| Compound | Case | Functional | Remark | Result |
|---|---|---|---|---|
| adsorbate-free Ru(0001) surface | ordered monolayer of the phosphonic acid C8H19O3P (R-PO(OH)2 → RPO3* + H2, R = octyl), 3.17 molecules per nm², 1 per cell | rev-vdW-DF2 | not checked against measurements | energy of reaction per attached molecule starting from the unfunctionalised substrate and the gas (negative if downhill) -2.37 eV; area-normalized reaction energy with respect to the uncoated substrate and the vapor (negative values favorable) -7.5 eV/nm²; work function of the bare surface 5.38 eV |
| adsorbate-free Co(0001) surface | ordered monolayer of the phosphonic acid C11H25O4P (R-PO(OH)2 → RPO3H* + ½ H2, R = 11-hydroxyundecyl), 4.76 molecules per nm², 1 per cell | rev-vdW-DF2 | not checked against measurements | energy of reaction per attached molecule starting from the unfunctionalised substrate and the gas (negative if downhill) -2.66 eV; area-normalized reaction energy with respect to the uncoated substrate and the vapor (negative values favorable) -12.6 eV/nm²; work function of the bare surface 5.23 eV |
| clean TiN(100) surface | ordered monolayer of the thiol C6H6S (R-SH → RS* + ½ H2, R = phenyl), 3.74 molecules per nm², 1 per cell | rev-vdW-DF2 | not checked against measurements | energy of reaction per attached molecule starting from the unfunctionalised substrate and the gas (negative if downhill) -1.57 eV; area-normalized reaction energy with respect to the uncoated substrate and the vapor (negative values favorable) -5.9 eV/nm²; work function of the bare surface 3.20 eV |
| adsorbate-free Cu(111) surface | ordered monolayer of the carboxylic acid C13H23F3O2 (R-COOH → RCOO* + ½ H2, R = 12,12,12-trifluorododecyl), 3.04 molecules per nm², 1 per cell | r2SCAN+rVV10 on rev-vdW-DF2 geometries | not checked against measurements | energy of reaction per attached molecule starting from the unfunctionalised substrate and the gas (negative if downhill) -1.75 eV; work function of the bare surface 4.94 eV |
| adsorbate-free W(110) surface | ordered monolayer of the carboxylic acid C9H18O2 (R-COOH → RCOO* + ½ H2, R = octyl), 4.72 molecules per nm², 1 per cell | rev-vdW-DF2 | not checked against measurements | energy of reaction per attached molecule starting from the unfunctionalised substrate and the gas (negative if downhill) -2.76 eV; area-normalized reaction energy with respect to the uncoated substrate and the vapor (negative values favorable) -13.0 eV/nm²; work function of the bare surface 5.09 eV |
| bare monoclinic WO3(001) | ordered monolayer of the amine C6H7N (R-NH2 → RNH2*, R = phenyl), 1.84 molecules per nm², 1 per cell | r2SCAN+rVV10 on rev-vdW-DF2 geometries | not checked against measurements | energy of reaction per attached molecule starting from the unfunctionalised substrate and the gas (negative if downhill) -1.62 eV |
| (-111) face of bare monoclinic HfO2 | ordered monolayer of the thiol C6H5F9S (R-SH → RS* + H*, R = 1H,1H,2H,2H-perfluorohexyl, H* on a surface anion), 3.44 molecules per nm², 3 per cell | optB88-vdW on rev-vdW-DF2 geometries | not checked against measurements; protons moved, so the layer isn't quite the equation's product | energy of reaction per attached molecule starting from the unfunctionalised substrate and the gas (negative if downhill) -2.05 eV |
| adsorbate-free anatase TiO2(101) | ordered monolayer of the thiol C12H26S (R-SH → RS* + H*, R = dodecyl, H* on a surface anion), 5.17 molecules per nm², 2 per cell | r2SCAN+rVV10 on rev-vdW-DF2 geometries | not checked against measurements; protons moved, so the layer isn't quite the equation's product | energy of reaction per attached molecule starting from the unfunctionalised substrate and the gas (negative if downhill) -1.80 eV |
| α-quartz SiO2(0001) with 9.7 geminal silanols per nm² | ordered monolayer of the aminosilane C14H16F17NSi (O-H* + R-SiMe2(NMe2) → O-SiMe2R* + HNMe2, R = 1H,1H,2H,2H-perfluorodecyl), 3.25 molecules per nm², 2 per cell | BEEF-vdW on rev-vdW-DF2 geometries | not checked against measurements | energy of reaction per attached molecule starting from the unfunctionalised substrate and the gas (negative if downhill) 0.11 eV |
| bare monoclinic ZrO2(-111) | ordered monolayer of the carboxylic acid C5H10O2 (R-COOH → RCOO* + H*, R = butyl, H* on a surface anion), 4.51 molecules per nm², 2 per cell | rev-vdW-DF2 | not checked against measurements | energy of reaction per attached molecule starting from the unfunctionalised substrate and the gas (negative if downhill) -2.08 eV; area-normalized reaction energy with respect to the uncoated substrate and the vapor (negative values favorable) -9.4 eV/nm² |
| Al2O3(0001) (α phase, clean surface) | ordered monolayer of the thiol C6H5F9S (R-SH → RS* + H*, R = 1H,1H,2H,2H-perfluorohexyl, H* on a surface anion), 3.41 molecules per nm², 2 per cell | optB88-vdW on rev-vdW-DF2 geometries | not checked against measurements | energy of reaction per attached molecule starting from the unfunctionalised substrate and the gas (negative if downhill) -2.34 eV |
| adsorbate-free Mo(110) surface | ordered monolayer of the sulfonic acid C18H38O3S (R-SO3H → RSO3* + ½ H2, R = octadecyl), 3.58 molecules per nm², 1 per cell | r2SCAN+rVV10 on rev-vdW-DF2 geometries | not checked against measurements | energy of reaction per attached molecule starting from the unfunctionalised substrate and the gas (negative if downhill) -4.14 eV; work function of the bare surface 4.76 eV |
| 4H-SiC(0001), with one OH on each top Si atom | ordered monolayer of the silanetriol C8H20O3Si (O-H* + R-Si(OH)3 → O-Si(OH)2R* + H2O, R = octyl), 4.07 molecules per nm², 1 per cell | rev-vdW-DF2 | not checked against measurements; on the hexagonally stacked one of this polytype's two terraces; the silanes aren't cross-linked | energy of reaction per attached molecule starting from the unfunctionalised substrate and the gas (negative if downhill) -0.96 eV; area-normalized reaction energy with respect to the uncoated substrate and the vapor (negative values favorable) -3.9 eV/nm² |
| clean Cu2O(111) surface | ordered monolayer of the phosphonic acid C6H6F9O3P (R-PO(OH)2 → RPO3H* + H*, R = 1H,1H,2H,2H-perfluorohexyl, H* on a surface anion), 2.15 molecules per nm², 2 per cell | optB88-vdW on rev-vdW-DF2 geometries | not checked against measurements; a non-stoichiometric surface may be more stable; a proton has passed between the heads, so the equation gives their average form; includes a rearrangement of the surface | energy of reaction per attached molecule starting from the unfunctionalised substrate and the gas (negative if downhill) -3.06 eV |
| adsorbate-free Rh(111) surface | ordered monolayer of the thiol C12H26S (R-SH → RS* + ½ H2, R = dodecyl), 4.02 molecules per nm², 1 per cell | BEEF-vdW on rev-vdW-DF2 geometries | not checked against measurements | energy of reaction per attached molecule starting from the unfunctionalised substrate and the gas (negative if downhill) -2.28 eV; work function of the bare surface 5.36 eV |
| adsorbate-free Ag(111) surface | ordered monolayer of the carboxylic acid C13H26O2 (R-COOH → RCOO* + ½ H2, R = dodecyl), 5.56 molecules per nm², 2 per cell | BEEF-vdW on rev-vdW-DF2 geometries | not checked against measurements | energy of reaction per attached molecule starting from the unfunctionalised substrate and the gas (negative if downhill) -0.57 eV; work function of the bare surface 4.65 eV |